Calculated properties

HSE06@PBE run on Tl2SrPbI6 (space group C2/m) finished: calculated band gap = 3.09 eV
SevenNet-l3i5 (machine-learned potential) run on ScLa2AlO6 (space group R3) finished: second-order elastic constant C44 = 32.75 GPa, ν_VRH = 0.314, polycrystalline longitudinal sound velocity = 5.676 km/s, aggregate shear-wave velocity VS = 2.955 km/s, elastic-constant Debye temperature TD = 412.3 K
GGA-PBE run on MgCu2S2Se (space group P3m1) finished: electronic density of states near the Fermi level (within about 0.2 eV) = 0.714 states/eV per atom
AM05 run on Zn3Ge (space group I4/mmm) finished: electronic density of states near the Fermi level (within about 0.2 eV) = 0.289 states/eV per atom, average vF = 13.74 10⁵ m/s
GGA-PBE run on MoReS4, freestanding sheet, strained -1.5% along both in-plane axes finished: electronic density of states near the Fermi level (within about 0.2 eV) = 0.505 states/eV per atom, strain energy = 4.512 meV per atom, mean in-plane 2D stress (positive = tensile) = -1.699 N/m
EAM (force field) run on Co2PdNi (space group Cmmm) finished: K0 = 167 GPa
GGA-PBEsol run on Rb5Cl3Br2 (space group Immm), +0.5% biaxial strain in the (001) plane finished: atomic volume = 37.1 A^3/atom
MACE-MPA-0 (machine-learned potential) run on As5SbSe4Te5 (space group Cm) finished: lowest zone-centre optic mode frequency (negative when imaginary) = -47.52 cm-1